According to vdW-DF2, Ga4SrSe7 [C2/c, No. 15] (remark: doubtful: the gap is so narrow that the bands may be inverted) has a hole mass (harmonic mean over directions) of 1.194 m_e.
According to hybrid DFT (HSE06), CuPt2Mo [Pmmm, No. 47] has a lowest optical phonon at the zone centre (negative if imaginary) of 98.15 cm⁻¹.
At the hybrid DFT (HSE06) level, Mo5V3 [Im-3m, No. 229] shows a density of states within about 0.2 eV of the Fermi level of 0.426 states/eV per atom.
According to HISS+SOC, Zn2AuBa [R-3m, No. 166] has a volume of 25.5 Å³/atom.
According to SevenNet-0 (machine-learned potential), Al3Ga2N3P2 [R3m, No. 160] (at p = 7.5 GPa) (remark: doubtful: it relaxed to a cell whose proportions differ from the given one's by over 8%; without LO-TO splitting) has a highest zone-center phonon of 726 cm-1.
According to DFT (PBEsol), Ta2CaO6 [P4/mmm, No. 123] (remark: doubtful) has an electron effective mass of 0.40 m_e.
According to SevenNet-0 (machine-learned potential), Ni3Mo [P6_3/mmc, No. 194] has a bulk modulus of 210 GPa.
At the mBEEF level, V2ZrC [Cmcm, No. 63] shows a density of states within about 0.2 eV of the Fermi level of 0.741 states/eV per atom.